Within DFT (r2SCAN), tetragonal Cl3H4NPd (P-4m2) is found to have an average Bader volume of N of 14.9 Å^3, an average Bader volume of H of 3.0 Å^3, an average Bader volume of Pd of 15.0 Å^3 and an average Bader volume of Cl of 26.6 Å^3.

Within r²SCAN+U+rVV10, triclinic C10H24CoN2O16S2 (P-1) is found to have an average Bader volume of N of 14.0 Å^3, an average Bader volume of H of 2.8 Å^3, an average Bader volume of Co of 9.2 Å^3, an average Bader volume of C of 9.8 Å^3, an average Bader volume of O of 16.8 Å^3 and an average Bader volume of S of 5.0 Å^3.

Within DFT (r2SCAN), hexagonal AlGdPd is found to have an average Bader volume of Gd of 17.9 Å^3, an average Bader volume of Pd of 28.2 Å^3 and an average Bader volume of Al of 14.5 Å^3.

Within DFT (r2SCAN), tetragonal RhTa4W (P4/mmm) is found to have an average Bader volume of Ta of 15.9 Å^3, an average Bader volume of W of 18.8 Å^3 and an average Bader volume of Rh of 19.0 Å^3.

orthorhombic F19Fe10O (Amm2) was studied in r²SCAN+U, where its average Bader volume of Fe equals 9.5 Å^3, its average Bader volume of O equals 14.5 Å^3 and its average Bader volume of F equals 13.3 Å^3.

Within DFT (r2SCAN), TaVRh2 (P4/mmm) is found to have an average Bader volume of Ta of 13.5 Å^3, an average Bader volume of V of 10.2 Å^3 and an average Bader volume of Rh of 17.6 Å^3.

orthorhombic CuMg3Pt2 (Cmmm) was studied in DFT (r2SCAN), where its average Bader volume of Mg equals 5.3 Å^3, its average Bader volume of Pt equals 28.2 Å^3 and its average Bader volume of Cu equals 20.1 Å^3.

monoclinic C10H16N2O4 (P2_1) was studied in r²SCAN+rVV10, where its average Bader volume of C equals 9.8 Å^3, its average Bader volume of H equals 5.6 Å^3, its average Bader volume of O equals 16.3 Å^3 and its average Bader volume of N equals 8.2 Å^3.

Within r²SCAN+rVV10, orthorhombic AmIn2Te4 (Cccm) is found to have an average Bader volume of In of 21.9 Å^3, an average Bader volume of Am of 25.9 Å^3 and an average Bader volume of Te of 41.6 Å^3.

tetragonal CoMnSb (P4/nmm) was studied in DFT (r2SCAN), where its average Bader volume of Mn equals 12.8 Å^3, its average Bader volume of Co equals 12.6 Å^3 and its average Bader volume of Sb equals 24.8 Å^3.

BaPt2Ge2 (I4/mmm) was studied in DFT (r2SCAN), where its average Bader volume of Ba equals 24.3 Å^3, its average Bader volume of Pt equals 25.0 Å^3 and its average Bader volume of Ge equals 16.7 Å^3.

Within DFT (r2SCAN), orthorhombic CrCu2RbS4 (Ama2) is found to have an average Bader volume of Rb of 28.6 Å^3, an average Bader volume of Cu of 13.2 Å^3, an average Bader volume of Cr of 9.8 Å^3 and an average Bader volume of S of 29.4 Å^3.

cubic AgGa4Mg (F-43m) was studied in DFT (r2SCAN), where its average Bader volume of Mg equals 7.5 Å^3, its average Bader volume of Ag equals 22.1 Å^3 and its average Bader volume of Ga equals 20.2 Å^3.

Within DFT (r2SCAN), cubic In2SZr6 (Fm-3m) is found to have an average Bader volume of Zr of 19.7 Å^3, an average Bader volume of In of 31.2 Å^3 and an average Bader volume of S of 21.0 Å^3.

Within DFT (r2SCAN), Y2Cu4ZnGe3 (P-4m2) is found to have an average Bader volume of Y of 15.6 Å^3, an average Bader volume of Cu of 15.0 Å^3, an average Bader volume of Zn of 15.0 Å^3 and an average Bader volume of Ge of 19.7 Å^3.

Within DFT (r2SCAN), Cr2Co3Ir3 (Amm2) is found to have an average Bader volume of Cr of 9.5 Å^3, an average Bader volume of Co of 11.2 Å^3 and an average Bader volume of Ir of 16.6 Å^3.